- Zr₃C₂Sb [P6₃/mmc, no. 194]: r2SCAN D_calc 7.11 g/cm³, decomposition energy ΔE_d (compound minus competing phases) -13 meV atom⁻¹, cohesive energy per atom 6.76 eV per atom, DOS(E_F) 0.36 per eV per atom
- Ti₃₃N₃₈ [P4/mmm, no. 123]: r2SCAN modulus of rigidity 67 GPa, Young's modulus 176 GPa
- LiTlBa₂Mg₄Cr₂O₂₄P₄ [R3, no. 146]: r²SCAN+rVV10 net magnetic moment μ 0.0 μ_B/atom
- FeNbSi₂ (1 0 0) [Pbam, no. 55]: r2SCAN surface energy γ 2.2 J m-2
- CaAlSnN3 [Cm]: HSE06 calculated band gap 2.9 eV
- Mg₅N₂Te₂ (0 1 0) [Pbam, no. 55]: r²SCAN+rVV10 surface energy γ 0.7 J m-2
- inverse Heusler Mn2CoSi [F-43m]: r2SCAN D_calc 7.29 g/cm³, decomposition energy ΔE_d (compound minus competing phases) 72 meV atom⁻¹, cohesive energy per atom 4.27 eV per atom, DOS(E_F) 0.45 per eV per atom
- Y2Zr2O7 [Fd-3m]: HSE06 calculated minimum vertical gap between the valence and conduction bands 4.47 eV
- Ga₂Mg₅La₁₀Ge₃O₂₉ [P1, no. 1], element: O, temperature: 1200, vacancies: 2: PET-MAD corrected by r²SCAN+U, by classical dynamics log₁₀ D_tr of O (or upper bound) at 1200 K for a vacancy fraction of 2% on its sublattice (classical MD, DFT-corrected potential) -6.05 cm²/s, logarithm of the oxygen ion conductivity (or its upper limit) at 1200 K with 2% vacancies on the oxygen sublattice -0.44 log₁₀ of S/cm, activation energy of oxygen self-diffusion with 2% vacancies on the oxygen sublattice from molecular dynamics with a DFT-corrected interatomic potential 0.51 eV
- Ti₃Hf₂GaBiPbO₁₆ [P1̄, no. 2]: r²SCAN+rVV10 modulus of rigidity 73 GPa, Young's modulus 192 GPa
- AlBa₃HO₄ (1 1 2) [I4/mcm, no. 140]: band alignment in G0W0 (on r²SCAN's bands) (remark: about 2.1 eV more on a face of like energy) IP (G0W0, most stable surface) 4.11 eV, G0W0 electron affinity -1.77 eV
- Al₃Hg₂Pd₃Ni [I4mm, no. 107]: r2SCAN D_calc 10.28 g/cm³, decomposition energy ΔE_d (compound minus competing phases) 41 meV atom⁻¹, cohesive energy per atom 3.78 eV per atom, DOS(E_F) 0.34 per eV per atom